Calculated properties

TaTi3Ru4Ni4Pt4 (Immm) / MACE-MPA-0 (machine-learned potential) / mean atomic volume: 14.0 Å^3/atom